Computed values

tetragonal ordered In0.6Ga0.4N (I-4m2) / LDA (remark: doubtful: the gap is so narrow that the bands may be inverted) / hole effective mass mh* harmonically averaged over directions: 0.080 m0
rhombohedral yttrium gallium oxide YGaO3 (R3c) / r²SCAN / hole effective mass mh* harmonically averaged over directions: 2.272 m0